DFT results

A pair made of a substitutional Mg impurity at the Zr site and a substitutional N impurity at the O site in monoclinic ZrO2 (charge 0, spin 1/2, on the O site with 3 Zr at a mean 2.09 Å, about C1 symmetry, nucleus: O with 3 Zr at 2.15 to 2.22 Å and 1 Mg at 2.28 Å, 2.68 Å from the atom with the most spin) was studied in r²SCAN on HSE06 geometries (remark: in a test radical the isotropic part was over 25% off the all-electron value), where its isotropic ¹⁷O hyperfine constant A_iso equals -8.20 MHz and its ¹⁷O anisotropic hfi parameter (A∥ − a)/2 equals -3.73 MHz.